compound	symmetry	theory	result
GaPOSe2S	P1	DFT (PBEsol)	ε(0) 8.9
Zn-Y compound Zn<sub>3</sub>Y	Pm-3m	rev-vdW-DF2	calculated bandgap 0.00 eV